We ran DFT-HSE06 on a Mg–C defect pair (Mg_B–C_N) in zinc-blende BN (charge +1, spin 1/2, about C1 symmetry, nucleus: B with 4 N at 1.52 to 1.58 Å, 1.52 Å from the atom with the most spin) (remark: probably depends on the cell's size; in a test radical the isotropic part was over 25% off the all-electron value) and found that its isotropic ¹¹B hyperfine coupling a is -15.9 MHz and its axial ¹¹B hyperfine coupling b (A∥ = a + 2b) is 1.31 MHz.